{"formula": "RbAu2AsS4", "sg": "I222", "xc": "BEEF-vdW", "calculated width of the largest electronic gap close to EF [eV]": 1.333, "calculated ε(lowest unoccupied) − ε(highest occupied) [eV]": 1.333}
{"formula": "Au2Ag8In (001)", "sg": "C2/m", "case": "slab thickness = 12.5 Å", "xc": "GGA-PBEsol", "work function [eV]": 4.37}
{"formula": "Ga2Al4P3As3", "sg": "Pm", "case": "Sn substituting for As (site 3 of 3), sublattice concentration 1/6", "xc": "B3LYP", "calculated ε(lowest unoccupied) − ε(highest occupied) [eV]": 0.000}
{"formula": "In5Ga3As8", "sg": "Pmm2", "case": "Sn substituting for As (site 1 of 6), sublattice concentration 1/16", "xc": "GGA-PBEsol", "calculated ε(lowest unoccupied) − ε(highest occupied) [eV]": 0.000}